Calculated properties

With r2SCAN, we obtain for a neutral La vacancy (next to 1 Sb, 3 Se and 2 Sn) in monoclinic La$_4$SnSbSe$_2$ in P2/m, #10 (32-atom supercell) a mean radial displacement of the defect's first coordination shell (positive outward) of 0.039 Å and a displacement d$_{max}$ of the most displaced host atom of 0.139 Å.
With r²SCAN+rVV10, we obtain for a neutral I vacancy (site 1 of 2) in monoclinic CoI$_3$ in C2/m, #12 (32-atom supercell) a mean radial displacement of the defect's first coordination shell (positive outward) of 0.233 Å and a displacement d$_{max}$ of the most displaced host atom of 0.244 Å.
With PBEsol, we obtain for tetragonal TiAgZnIn in P4mm, #99 a B$_0$ of 109 GPa.
Calculations on a hexagonal ScV$_2$B$_6$(10$\bar{1}$0) slab in P6/mmm, #191 (t$_{film}$ = 13.6 Å) with r2SCAN yield a density of states within about 0.2 eV of the Fermi energy of 0.273 states/eV per atom.